Simulation summary

DFT (r2SCAN) predicts that Na3La(O2)3 (P1) has a hole self-trapping energy of 1.35 eV, a single-particle level of the hole polaron measured from the VBM of 2.80 eV and a depth of the self-trapped hole level on O of 2.80 eV.
r²SCAN+rVV10 predicts that K2Y5Bi4Se2 (R-3m) has a total magnetic moment per atom of 0.0 μB/atom.
DFT (r2SCAN) gives a (001)-oriented surface of Y₃Ni₈Ge₈ (I4/mmm) an adsorption energy of intact H₂O (r²SCAN) of -0.16 eV.
DFT (r2SCAN) gives NdCuZn (Pnma) a mass per unit volume of 7.62 g/cm^3, an E_compound − E_competing phases of 5 meV atom⁻¹ and a density of states at the Fermi energy of 0.59 per eV per atom.